{"compound": "Si–O bond cleavage in Si(OH)3-OSi(OH)3 (a cluster model of SiO2) by OH⁻ in aqueous solution", "system": "microsolvated by 6 extra waters, 1 mol/L etchant, associative route, not the most favorable path found", "method": "r²SCAN-D4/SMD//B3LYP-D4", "remark": "this method missed its lab check", "maximum Gibbs energy rise from the reactants or any minimum to a later transition state at 25 °C [kJ mol⁻¹]": 61.3}
{"compound": "Si–N bond cleavage by HF2⁻ at Si(NH2)2-NH in the Si(NH2)2NH(SiH2NH) ring (silicon nitride cluster model) in aqueous solution", "system": "microsolvated by 3 extra waters, 1 mol/L etchant, associative route", "method": "ωB97M-V/SMD//B3LYP-D4", "remark": "this method missed its lab check; ωB97M-V's Si-N barriers are far below those from measured etch rates", "maximum Gibbs energy rise from the reactants or any minimum to a later transition state at 25 °C [kJ mol⁻¹]": 38.2, "log₁₀(k_TST/s⁻¹) per bond (25 °C, [etchant] = 1 M)": 6.1, "log10 of the dilute-limit bimolecular TST rate constant per bond in M⁻¹ s⁻¹ at 25 °C": 6.1}